Calculations on MgGeTe2 (P4/mmm) with TPSSh (remark: doubtful) yield a computed Eg of 0.19 eV.